Compound  System  Functional  Nuclear quadrupole coupling constant (NQCC) of gallium-69 [MHz]  EFG asymmetry parameter η  Atomic spin population (Voronoi partitioning) [electrons]  Local s-channel spin population (PAW-sphere projection) [electrons]  PAW-sphere p spin population of the atom [electrons]  Atomic d spin population ρ_d (PAW sphere) [electrons]
gallium mononitride (GaN)  defect pair of a Fe-for-Ga substitution and Be in an interstitial position, charge +1, spin 2, about Cs symmetry, nucleus: Ga with 4 N at 1.94 to 1.95 Å, 2.9 Å from the atom with the most spin  hybrid DFT (HSE06)  -4.77  0.15  0.009  0.001  0.002  0.004